DFT results

Q: What does DFT-HSE06 give for As at the O position (As_O) in alpha-Al₂O₃ (charge 0, spin 1/2, about C2 symmetry, nucleus: O with 4 Al at 1.86 to 2.05 Å, 2.74 Å from the atom with the most spin, mean of 2 alike)?
A: The net p spin on the atom (in its PAW sphere) is 0.019 electrons.

Task: estimate the DFT-HSE06 result for Cr on Hf's site in monoclinic HfO2 in P21/c (charge +2, spin 1, about C1 symmetry, nucleus: O with 1 Cr at 1.65 Å and 2 Hf at 2.30 to 2.81 Å, 1.65 Å from the atom with the most spin) (remark: a lower, rearranged state exists).
Answer: net p spin on the atom (in its PAW sphere) -0.096 electrons

Task: estimate the DFT-HSE06 result for a pair made of C at the O position and C at the O position (C_O–C_O) in alpha-quartz SiO₂ in P3₂21 (charge +1, spin 1/2, about C1 symmetry, nucleus: O with 2 Si at 1.57 to 1.64 Å, 2.87 Å from the atom with the most spin) (remark: this charge is never the stable one).
Answer: net p spin on the atom (in its PAW sphere) 0.030 electrons